Computed values

C4H6N4O3S2 (P-1), at 1 GPa | rVV10 | electron effective mass m* 2.56 m_e
Fe9Ge (C2/m), in the ferromagnetic phase | PBEsol | spin polarization around the Fermi energy -1.10 % | maximum local spin moment 2.326 μB